Calculated properties

Li5CuO4(100) [#2], film 13.2 angstroms in thickness / r2SCAN-L / ionization energy 4.34 eV
InGaSe2 [#44], nanosheet, 2-layer slab / rev-vdW-DF2 / ionization energy 5.75 eV